Simulation summary

We ran B3LYP-D4/C-PCM with 12 explicit outer waters on the [Co(C₆H₁₅NO₃)(H₂O)₂]²⁺ complex in water (octahedral, quartet, ligand bound by 3 alcohol OH and 1 amine N, protonated at coordinated alcohol O ×3; ligand, in any protonation state: triethanolamine) and found that its mean bond length from Co to the ligand's alcohol OH is 2.115 Å, its mean bond length from Co to the ligand's amine N is 2.204 Å, its mean bond length from Co to water is 2.147 Å, its number of hydrogen bonds donated to the outer waters is 7 and its number of hydrogen bonds accepted from the outer waters is 2.